First-principles data

When sodium replacing aluminum in AlN is calculated with r²SCAN with HSE06 band edges (remark: further charges may be stable), the (−/2−) level relative to the valence band maximum is 2.27 eV and the (−/2−) level's depth below the conduction band minimum is 3.33 eV.

When the (100) facet of Cu3CaO4 (Pm-3n) (half a layer of CaCu2 termination above CuO4, from the bulk band edges) is calculated with HSE06, the electron affinity (EA) is 1.28 eV.

We ran r²SCAN+rVV10 on the (01-15) facet of Bi2Ge3Te6 (R3m) (Ge termination above Te, Te, Bi and Te and, on the other side, Ge termination above Te, Te, Bi and Ge) and found that its mean surface energy γ is 0.42 J/m2 and its isotropic part of the mean tensile surface stress is 0.6 N/m.

When the (0001) facet of Cu2SrSi (R-3m) (half a layer of Sr termination above Cu) is calculated with r2SCAN, the workfunction is 2.70 eV.

When cerium replacing calcium in titanite-type AlCaSiO4F is calculated with r²SCAN with HSE06 band edges, the (2+/+) level relative to the valence band maximum is 1.93 eV, the (2+/+) level's depth below the conduction band minimum is 5.34 eV, the (+/0) level relative to the valence band maximum is 6.56 eV, the (+/0) level's depth below the conduction band minimum is 0.71 eV, the (0/−) level relative to the valence band maximum is 6.98 eV and the (0/−) level's depth below the conduction band minimum is 0.29 eV.

When the (110) surface of luzonite-type InGa3P4 (P-43m) (ending in P over 2 Ga, from the bulk band edges) is calculated with r2SCAN, the electron affinity (EA) is 3.95 eV.

When In vacancy in In3AsSe3 (Cm) (site 2a at 0 0 0, in the growth that favours it most) is calculated with r²SCAN+rVV10 with HSE06 band edges (remark: further charges may be stable), the formation energy at the VBM for charge state -1 is 2.31 eV, the formation energy at the VBM for charge state -2 is 3.60 eV and the formation energy at the VBM for charge state -3 is 4.99 eV.

We ran r2SCAN on the (101) surface of Cu3NbO4 (I-42m) (ending in half a plane of Cu over O) and found that its change in distance of the outermost Cu atoms from the slab midplane on relaxation is -0.77 Å.

When a self-trapped hole polaron in HfOS (P213) is calculated with r2SCAN (remark: no self-trapped carrier was found), the trapping energy E_trap is 0.00 eV.

We ran r²SCAN+rVV10 on a random alloy of As1.917Ni0.083Se3 (P21/c) and found that its ⟨dNN(As–Se)⟩ is 2.43 Å and its ⟨dNN(Ni–Se)⟩ is 2.35 Å.

We ran r2SCAN on the (100) surface of inverse Heusler Fe2CoSi (F-43m) (ending in FeSi over FeCo) and found that its workfunction is 4.04 eV.

When the (001) facet of C4H12CaO10 (P-1) (O termination above H) is calculated with r²SCAN+rVV10, the change in distance of the outermost O atoms from the slab midplane on relaxation is -0.30 Å.